Computed values

At the HSE06 level, a thin (010)-oriented layer of MgCd₄Se₅ (~9 Å thick ({110} of the parent cubic lattice)) shows an electron affinity of 3.87 eV.
According to r2SCAN+D3(BJ)-ATM, boron at the silicon position (site 2 of 5) in triclinic CaSi₂O₅ (1/8 substitution) has a net spin magnetization integrated over the cell of 1 μ_B and a maximum site-projected spin moment of 0.638 μ_B.